According to HSE06+D3, antimony sulfobromide (C2/m, no. 12) (at a pressure of 8 GPa) has a lattice parameter a of 11.04 Å, a unit-cell edge length b of 3.779 Å, a unit cell dimension c of 7.797 Å, a D$_{calc}$ of 5.843 g/cm3, an average distance from each atom to its closest neighbor of 2.621 Å and a shortest S nearest-neighbour distance of 2.469 Å. Measurements on SbSBr (Pnma) at ambient pressure find a density of 4.94 g/cm³ (298 K, X-ray).
At the DFT (r2SCAN) level, Pd$_2$AgGa (P4/mmm, no. 123) shows a lattice parameter a of 2.927 Å, a unit cell dimension c of 7.095 Å, a D$_{calc}$ of 10.66 g/cm3 and an average distance from each atom to its closest neighbor of 2.659 Å.
According to DFT (r2SCAN), Ca$_3$Al$_4$Sn$_2$ (P$\bar{6}$2m, no. 189) has a lattice parameter a of 7.372 Å, a unit cell dimension c of 4.545 Å, a D$_{calc}$ of 3.614 g/cm3 and an average distance from each atom to its closest neighbor of 2.924 Å.
According to DFT (r2SCAN), BeCd$_2$Te$_3$ (P3m1, no. 156) ((0001) in-plane biaxial strain of +2.4%) has a lattice parameter a of 4.519 Å, a unit cell dimension c of 21.67 Å, a D$_{calc}$ of 5.343 g/cm3, an average distance from each atom to its closest neighbor of 2.662 Å, a shortest Cd nearest-neighbour distance of 2.809 Å and a maximum distance from Cd to its first-shell neighbors of 2.823 Å.
At the DFT (r2SCAN) level, KRbH$_2$F$_4$ (I422, no. 97) (at a pressure of 8 GPa) shows a lattice parameter a of 5.452 Å, a unit cell dimension c of 6.537 Å, a D$_{calc}$ of 3.463 g/cm3, an average distance from each atom to its closest neighbor of 1.507 Å, a shortest H nearest-neighbour distance of 1.126 Å and a maximum distance from H to its first-shell neighbors of 1.126 Å.
At the DFT (r2SCAN) level, CuAu-ordered InGaP2 (P-4m2) shows a lattice parameter a of 4.001 Å, a unit cell dimension c of 5.713 Å, a D$_{calc}$ of 4.474 g/cm3, an average distance from each atom to its closest neighbor of 2.425 Å and a min. NN distance for Ga of 2.390 Å.
According to DFT (r2SCAN), chalcopyrite AgGaS2 (I-42d) has a lattice parameter a of 5.756 Å, a unit cell dimension c of 10.39 Å, a D$_{calc}$ of 4.663 g/cm3, an average distance from each atom to its closest neighbor of 2.354 Å, a shortest S nearest-neighbour distance of 2.287 Å and a maximum distance from S to its first-shell neighbors of 2.556 Å. As measured, it has a = 5.755, c = 10.28 Å (chalcopyrite, 298 K) and a density of 4.72 g/cm³ (chalcopyrite, X-ray).
According to DFT (PBEsol), titanium monoselenide (P6$_3$/mmc, no. 194) has a lattice parameter a of 3.357 Å, a unit cell dimension c of 6.755 Å, a D$_{calc}$ of 6.389 g/cm3, an average distance from each atom to its closest neighbor of 2.571 Å and an avg. distance from Ti to its 6 NNs of 2.571 Å. In experiments on TiSe (P63/mmc), a = 3.572, c = 6.205 Å (NiAs type).